Formula & Case & Theory & Remark & Result \\
\hline
Cl/Si(100)-(2×1) (two Cl per dimer, one on each atom) & one impact of a neutral 50 eV Ar atom, incident at 75° from the normal, on a line that passes 1.52 Å from Cl 1.9 Å above the top and 0.90 Å from Cl 1.9 Å above the top, slab at 0 K, depths below the host's highest atom, negative above it & r2SCAN molecular dynamics & one trajectory, not a mean & distance between the projectile and the closest atom at time 0.8 fs 3.74 Å; distance between the projectile and the closest atom at time 5 fs 3.61 Å; distance between the projectile and the closest atom at time 9.2 fs 3.59 Å; distance between the projectile and the closest atom at time 13.4 fs 3.63 Å; distance between the projectile and the closest atom at time 17.6 fs 3.23 Å; distance between the projectile and the closest atom at time 21.7 fs 2.92 Å \\
surface-fluorinated monoclinic HfO$_2$($\bar{1}$11) (F areal density 18.3 nm⁻²) & one impact of a neutral 50 eV Ar atom, incident along the normal, aimed at a point 0.1 Å from the middle of the widest gap between the top atoms, on a line that passes 1.73 Å from F 1.0 Å above the top and 1.85 Å from F 0.3 Å above the top, slab at 0 K, depths below the host's highest atom, negative above it & r2SCAN molecular dynamics & one trajectory, not a mean & distance between the projectile and the closest atom at time 25.2 fs 1.52 Å; distance between the projectile and the closest atom at time 31.8 fs 1.84 Å; distance between the projectile and the closest atom at time 38.7 fs 1.71 Å; distance between the projectile and the closest atom at time 46.1 fs 2.23 Å; distance between the projectile and the closest atom at time 61.5 fs 3.40 Å; distance between the projectile and the closest atom at time 69.3 fs 3.87 Å \\
(0001) plane of graphite & one impact of a neutral 30 eV Ar atom, incident along the normal, aimed at a point 0.1 Å from the highest C atom, on a line that passes 0.10 Å from C at the top and 1.36 Å from C at the top, slab at 0 K, depths below the host's highest atom, negative above it & r2SCAN molecular dynamics & one trajectory, not a mean & distance between the projectile and the closest atom at time 67.8 fs 2.18 Å; distance between the projectile and the closest atom at time 83.1 fs 2.64 Å; distance between the projectile and the closest atom at time 95.7 fs 3.26 Å; distance between the projectile and the closest atom at time 108 fs 3.82 Å \\
rearranged form of amorphous SiO2 with F & one impact of a neutral 5 eV F atom, incident along the normal, aimed at a point 0.1 Å from the highest Si atom, on a line that passes 0.89 Å from F 0.8 Å above the top and 0.10 Å from Si 0.4 Å below the top, slab at 0 K, depths below the host's highest atom, negative above it & r2SCAN molecular dynamics & one trajectory, not a mean; a learned potential made the glass & distance between the projectile and the closest atom at time 1.3 fs 2.85 Å; distance between the projectile and the closest atom at time 10.1 fs 2.26 Å; distance between the projectile and the closest atom at time 19 fs 1.71 Å; distance between the projectile and the closest atom at time 24.8 fs 1.53 Å; distance between the projectile and the closest atom at time 32.3 fs 1.77 Å; distance between the projectile and the closest atom at time 47 fs 1.84 Å \\
bare Pt(111) & one impact of a neutral 4 eV Xe atom, incident at 45° from the normal, on a line that passes 1.72 Å from Pt at the top and 1.99 Å from Pt at the top, slab at 0 K, depths below the host's highest atom, negative above it & r2SCAN molecular dynamics & one trajectory, not a mean & distance between the projectile and the closest atom at time 1.3 fs 4.45 Å; distance between the projectile and the closest atom at time 27.2 fs 4.12 Å; distance between the projectile and the closest atom at time 53.7 fs 3.65 Å; distance between the projectile and the closest atom at time 80.2 fs 3.09 Å; distance between the projectile and the closest atom at time 107.3 fs 2.58 Å; distance between the projectile and the closest atom at time 136.7 fs 2.32 Å \\
clean W(100) surface & one impact of a neutral 25 eV He atom, θ = 0° from the surface normal, impact parameter b = 1.19 Å (W, top layer) and 1.11 Å (W, depth 1.5 Å), T$_{slab}$ = 0 K, depth = 0 at the topmost host atom, negative above & r2SCAN molecular dynamics & one trajectory, not a mean & distance between the projectile and the closest atom at time 12.4 fs 1.22 Å; distance between the projectile and the closest atom at time 13.8 fs 1.05 Å; distance between the projectile and the closest atom at time 20.1 fs 1.36 Å; distance between the projectile and the closest atom at time 26.4 fs 1.88 Å; distance between the projectile and the closest atom at time 30.4 fs 2.42 Å; distance between the projectile and the closest atom at time 36.2 fs 3.81 Å \\